Simulation summary

We ran r2SCAN on LiZrIr2 (Fm-3m) (at 2 GPa) and found that its volume per atom is 15.1 Å^3/atom.
We ran MACE-MPA-0 (machine-learned potential) on CoNiCuIn (F-43m, no. 216) and found that its volume per atom is 13.5 Å^3/atom.